formula, system, theory, remark, number of back bonds broken in the simulation cell
"hydroxylated β-Ga2O3(010), with 5.8 terminal OH and 5.8 bridging OH per nm², after adsorbing 5.8 HCl per nm²", 1.37 nm² cell, r2SCAN+rVV10, "a rebuilt layer, which a real surface needn't reach", 6
"a rearranged form of hydroxylated hexagonal La2O3(0001), with OH, after adsorbing 5.0 HF per nm²", 1.20 nm² cell, r2SCAN+rVV10, "a rebuilt layer, which a real surface needn't reach", 13